DFT results

Calculations on monoclinic Ag$_4$AuIn (C2/m) with DFT (r2SCAN) yield an electric field gradient V$_{zz}$ at Au of 4.29 ×10²¹ V/m², a gold electric field gradient (EFG) asymmetry parameter of 0.38, an absolute value of the nuclear quadrupole coupling constant of gold of 56.8 MHz and a highest-frequency Au NQR line of 29.1 MHz. With r2SCAN+rVV10, we obtain for the 197Au Mössbauer spectrum of hexagonal Y$_2$AgAuSe$_4$ (P$\bar{6}$m2) a nuclear quadrupole splitting of Au of -4.36 mm/s, an electric field gradient V$_{zz}$ at Au of -41.1 ×10²¹ V/m² and a gold electric field gradient (EFG) asymmetry parameter of 0.00. Calculations on triclinic Mn$_2$PaNbO$_8$ (P1) with r2SCAN+U yield a m$_h$* (19° from a*) of 6.0 mₑ, a m$_h$* (12° from b) of 7.3 mₑ and a hole effective mass at 20° from the c axis of 13 mₑ. With DFT (r2SCAN), we obtain for tetragonal BaMg$_2$IrGa (P4/mmm) a free-carrier plasma frequency of 2.98 eV, a root-mean-square Fermi velocity of 5.78 ×10⁵ m/s, a λ × ρ$_0$ of 34.4 ×10⁻¹⁶ Ω m², a ħω_p,min of 2.60 eV, an ω$_p$,max of 3.62 eV and a ρλ product along the best axis of 20.6 ×10⁻¹⁶ Ω m².